Calculated properties

formula, symmetry, case, method, result
Ca2FeGaO5, Pnma, absolute temperature 300 K, r²SCAN+U, median phonon MFP for thermal transport 22 nm; median group speed of heat-conducting phonon modes 3.6 km/s; median phonon scattering time for heat-carrying modes 6.1 ps
BeAl2SiN4, I-42m, holes, r²SCAN+SOC, S at carrier concentration 1e+18 cm⁻³ and T = 300 K 743 μV K⁻¹; S at carrier concentration 1e+19 cm⁻³ and T = 300 K 544 μV K⁻¹; S at carrier concentration 1e+20 cm⁻³ and T = 300 K 347 μV K⁻¹; S at carrier concentration 1e+21 cm⁻³ and T = 300 K 160 μV K⁻¹
Lu2MgS4 thiospinel, -, -, DFT (r2SCAN), energy above the hull (EAH) 0.0 meV atom⁻¹; atomisation energy per atom 5.32 eV/atom; mass per unit volume 5.08 g cm⁻³
monoclinic Y2MoO6, -, -, DFT (r2SCAN), phonon contribution to the Helmholtz free energy (T = 50 K) 67 meV atom⁻¹; phonon contribution to the Helmholtz free energy (T = 100 K) 66 meV atom⁻¹; phonon contribution to the Helmholtz free energy (T = 200 K) 57 meV atom⁻¹; phonon contribution to the Helmholtz free energy (T = 298 K) 40 meV atom⁻¹; phonon contribution to the Helmholtz free energy (T = 600 K) -46 meV atom⁻¹; phonon contribution to the Helmholtz free energy (T = 1000 K) -216 meV atom⁻¹